First-principles data

Compound; Space group; Method; Result
rhombohedral Mg9 Sr2 Y1; R-3m, rhombohedral; r2SCAN; ρλ along the worst axis 18.1 ×10⁻¹⁶ Ω m²
monoclinic La2 Ni1 Sn2; C2/m, monoclinic; r2SCAN; ρλ along the worst axis 61.3 ×10⁻¹⁶ Ω m²
orthorhombic As1 Hf3 N1; Cmcm, orthorhombic; r2SCAN; ρλ along the worst axis 44.5 ×10⁻¹⁶ Ω m²
SrAu2Sn2; I4/mmm; r2SCAN; ρλ along the worst axis 15.6 ×10⁻¹⁶ Ω m²
tetragonal Pd5 Zn4 Zr1; P4/mmm, tetragonal; r2SCAN; ρλ along the worst axis 21.8 ×10⁻¹⁶ Ω m²
epsilon-Cu3Sn; Pmmn, orthorhombic; r2SCAN; ρλ along the worst axis 10.6 ×10⁻¹⁶ Ω m²
Sc3In3UTe8; R-3m; r²SCAN+rVV10; "ρλ along the worst axis 124 ×10⁻¹⁶ Ω m²; current spin polarization 6 %"
SrPd4SbAs2; P4/mmm; r2SCAN; ρλ along the worst axis 17.2 ×10⁻¹⁶ Ω m²
triclinic Co2 Zr13; P-1, triclinic; r2SCAN; ρλ along the worst axis 28.7 ×10⁻¹⁶ Ω m²
orthorhombic Ca2 Cu9 Zn3; C222, orthorhombic; r2SCAN; ρλ along the worst axis 12.7 ×10⁻¹⁶ Ω m²
kojonenite (Pd7SnTe2); -; r2SCAN; ρλ along the worst axis 25.6 ×10⁻¹⁶ Ω m²
orthorhombic Cd1 Rb3 Sn4; Pmmn, orthorhombic; r2SCAN; ρλ along the worst axis 279 ×10⁻¹⁶ Ω m²
monoclinic C2 Fe5; C2/c, monoclinic; r2SCAN; "ρλ along the worst axis 19.4 ×10⁻¹⁶ Ω m²; current spin polarization 36 %"
tetragonal Al1 Cu1 Ni6; P4/mmm, tetragonal; r2SCAN; "ρλ along the worst axis 9.35 ×10⁻¹⁶ Ω m²; current spin polarization 31 %"
tetragonal Ga3 La2 Rh1 Zn4; P-4m2, tetragonal; r2SCAN; ρλ along the worst axis 21.9 ×10⁻¹⁶ Ω m²
monoclinic As2 Ba1 Cu1 Sn1; C2/m, monoclinic; r²SCAN+rVV10; ρλ along the worst axis 57.6 ×10⁻¹⁶ Ω m²
orthorhombic Ga5 Sc3; Cmcm, orthorhombic; r2SCAN; ρλ along the worst axis 24.5 ×10⁻¹⁶ Ω m²
orthorhombic Sb2 Ti8 V1; Immm, orthorhombic; r2SCAN; ρλ along the worst axis 46.0 ×10⁻¹⁶ Ω m²
Ca3CuAu; C2/m; r2SCAN; ρλ along the worst axis 26.7 ×10⁻¹⁶ Ω m²
monoclinic As1 La4 Se2 Te1; P2/m, monoclinic; r²SCAN+rVV10; ρλ along the worst axis 29.2 ×10⁻¹⁶ Ω m²
monoclinic Rb3 Sc1 Te6 Th2; C2/m, monoclinic; r²SCAN+rVV10; ρλ along the worst axis 135 ×10⁻¹⁶ Ω m²
Zr4Fe3Rh; Pmmm; r2SCAN; "ρλ along the worst axis 13.5 ×10⁻¹⁶ Ω m²; current spin polarization 44 %"
tetragonal Ni15 Ta1 Zn4; P4/mmm, tetragonal; r2SCAN; "ρλ along the worst axis 35.5 ×10⁻¹⁶ Ω m²; current spin polarization 19 %"
monoclinic Al2 Fe1 Sc8; C2/m, monoclinic; r2SCAN; "ρλ along the worst axis 50.6 ×10⁻¹⁶ Ω m²; current spin polarization 40 %"